DFT results

[HSE06] A15 V3Au: D(E) averaged from about 0.4 eV below to about 0.4 eV above EF = 0.820 states/eV per atom
[PBEsol] ZrCuGaGe in P4/nmm, neutral Cu_Zr, supercell of 32 atoms: D(E) averaged from about 0.4 eV below to about 0.4 eV above EF = 0.465 states/eV per atom
[vdW-DF] WPt6Ni in P4/mmm: D(E) averaged from about 0.4 eV below to about 0.4 eV above EF = 1.071 states/eV per atom, spin polarization near EF = -15.61 %, max. atomic spin moment ms = 0.440 μ_B
[rev-vdW-DF2] InGa4Bi in F-43m, Tl substituting for Ga, 25% Tl: D(E) averaged from about 0.4 eV below to about 0.4 eV above EF = 0.477 states/eV per atom
[HSE06] Sc4Pt2AgCu in R-3m, neutral V_Pt, supercell of 32 atoms: D(E) averaged from about 0.4 eV below to about 0.4 eV above EF = 0.513 states/eV per atom
[MS-PBEl] A15 Ta3Sn: D(E) averaged from about 0.4 eV below to about 0.4 eV above EF = 0.972 states/eV per atom
[rMS-RPBEl] AuCuIn in I4mm, Ni substituting for Cu, 1 in 9: D(E) averaged from about 0.4 eV below to about 0.4 eV above EF = 0.327 states/eV per atom
[optB86b-vdW] Mg9In2Al in P4/mmm, neutral Al_i, supercell of 48 atoms: D(E) averaged from about 0.4 eV below to about 0.4 eV above EF = 0.397 states/eV per atom
[PBEsol] CuCd6InO8 in P-42m, neutral V_O (next to 3 Cd and 1 Cu), supercell of 32 atoms: D(E) averaged from about 0.4 eV below to about 0.4 eV above EF = 0.269 states/eV per atom, spin polarization near EF = -18.56 %, total spin magnetic moment of the cell = 0.303 μ_B, max. atomic spin moment ms = 0.244 μ_B
[HSE06] Sc12ZnIn3 in P4/mmm: D(E) averaged from about 0.4 eV below to about 0.4 eV above EF = 1.155 states/eV per atom
[PBEsol] Y7Sc7TeSe13 in R3: D(E) averaged from about 0.4 eV below to about 0.4 eV above EF = 0.546 states/eV per atom
[r²SCAN] SnSi5C3Ge3 in Pmm2, As substituting for C (site 1 of 3), 1 in 12: D(E) averaged from about 0.4 eV below to about 0.4 eV above EF = 0.090 states/eV per atom
[PBEsol] TiTaRu2 in Cmmm, Hf substituting for Ti (site 2 of 2), 1 in 6: D(E) averaged from about 0.4 eV below to about 0.4 eV above EF = 0.994 states/eV per atom
[r²SCAN] Ta7Nb5 in Cmmm: D(E) averaged from about 0.4 eV below to about 0.4 eV above EF = 1.325 states/eV per atom
[SOGGA11] Sr2RuCo3Ge4 in C222: D(E) averaged from about 0.4 eV below to about 0.4 eV above EF = 0.634 states/eV per atom
[r²SCAN] Ta3NbV2C6 in P4mm, neutral Vac_C (next to 1 Nb and 5 Ta), supercell of 48 atoms: D(E) averaged from about 0.4 eV below to about 0.4 eV above EF = 0.439 states/eV per atom
[MS-PBEl] ScZr3Co8 in R3m: D(E) averaged from about 0.4 eV below to about 0.4 eV above EF = 1.206 states/eV per atom
[PBEsol] Hf2TiNi in P4/mmm: D(E) averaged from about 0.4 eV below to about 0.4 eV above EF = 1.051 states/eV per atom
[r²SCAN+SOC] PtPd3Au2 in P4/mmm, neutral Pt_Au, supercell of 24 atoms: D(E) averaged from about 0.4 eV below to about 0.4 eV above EF = 1.058 states/eV per atom
[r²SCAN] aluminum (Al) in Immm: D(E) averaged from about 0.4 eV below to about 0.4 eV above EF = 0.387 states/eV per atom
[r²SCAN+SOC] LiNi2Si in Fm-3m, Ga substituting for Si, 1 in 8: D(E) averaged from about 0.4 eV below to about 0.4 eV above EF = 0.535 states/eV per atom
[r²SCAN] Y7Co2Te2 in Imm2: D(E) averaged from about 0.4 eV below to about 0.4 eV above EF = 0.853 states/eV per atom
[LDA] Li2OsCl6 in R-3, Zn_Li, substituted fraction x = 1/8: D(E) averaged from about 0.4 eV below to about 0.4 eV above EF = 0.588 states/eV per atom, spin polarization near EF = -35.74 %, total spin magnetic moment of the cell = 5.01 μ_B, max. atomic spin moment ms = 1.176 μ_B
[HSE06] ZrTa2Ir2Ga2 in R-3m: D(E) averaged from about 0.4 eV below to about 0.4 eV above EF = 0.228 states/eV per atom
[PBEsol] Ti2VO6 in C222, In substituting for V, 1 in 4: D(E) averaged from about 0.4 eV below to about 0.4 eV above EF = 0.278 states/eV per atom, spin polarization near EF = 45.85 %, total spin magnetic moment of the cell = 1.998 μ_B, max. atomic spin moment ms = 0.595 μ_B
[r²SCAN] Zr5TiN6 in C2/m, neutral Zr vacancy (site 2 of 3), 36-atom cell: D(E) averaged from about 0.4 eV below to about 0.4 eV above EF = 0.322 states/eV per atom
[r²SCAN+D3(BJ)] Au3AgSn3 in R-3: D(E) averaged from about 0.4 eV below to about 0.4 eV above EF = 0.331 states/eV per atom
[rVV10] SnPtS2Te2 in Pm, Se_Te (next to 1 Pt and 2 Sn), Se doping level: 12.5% (remark: doubtful: it relaxed to a cell whose proportions differ from the given one's by over 8%): D(E) averaged from about 0.4 eV below to about 0.4 eV above EF = 0.254 states/eV per atom
[PBEsol] Heusler NbCo2Al in Fm-3m, Pb substituting for Co, 1 in 16: D(E) averaged from about 0.4 eV below to about 0.4 eV above EF = 0.666 states/eV per atom, spin polarization near EF = -18.87 %, total spin magnetic moment of the cell = 14.16 μ_B, max. atomic spin moment ms = 1.002 μ_B
[HISS] WIrRh2 in Amm2, Nb_W (site 2 of 2), substituted fraction x = 1/8: D(E) averaged from about 0.4 eV below to about 0.4 eV above EF = 0.433 states/eV per atom
[r²SCAN] In3Se2 in R-3m, S_Se, substituted fraction x = 1/14: D(E) averaged from about 0.4 eV below to about 0.4 eV above EF = 0.245 states/eV per atom
[r²SCAN] MoAl5 in P6322: D(E) averaged from about 0.4 eV below to about 0.4 eV above EF = 0.183 states/eV per atom